wurtzite cadmium selenide, Er replacing Cd
functional: r2SCAN+rVV10 with HSE06 band edges
remark: a further charge may be stable; this method missed its lab check
most positive thermodynamically stable charge state: 1 e
minimum stable charge state: 0.00 e

Bi₃SbTe₆ (No. 166), Cr at an interstitial site, ordered alloy
functional: r2SCAN+rVV10 with HSE06 band edges
remark: a lower state may be missing; a further charge may be stable; a charge may not be stable; this method missed its lab check
most positive thermodynamically stable charge state: 3 e

ordered AlSb₀.₅As₀.₅ (No. 115), F replacing As, ordered alloy
functional: HSE06
remark: a further charge may be stable
most positive thermodynamically stable charge state: 2 e
minimum stable charge state: 0.00 e

ordered Ga₀.₇₅Al₀.₂₅P (No. 215), As replacing Ga, ordered alloy
functional: HSE06
remark: a further charge may be stable
most positive thermodynamically stable charge state: 2 e
minimum stable charge state: 0.00 e